Computed values

## thermal ALD of Rh on Rh(111) from Rh(CH2CHCH2)(CO)2, then CH3CH2I, then H2, doses: 10 Pa for 2 s then 100 Pa for 10 s then 100 Pa for 10 s, with 5 s purges
a mean-field microkinetic model on RPBE//rev-vdW-DF2 (worse than guessing on published processes) results
remark: this model missed its lab check; the model has no sink for the precursor's carbon, so any that stays limits growth; self-limited growth, with solid C favoured
net GPC (Rh, 100 °C): 1.9 atoms/nm²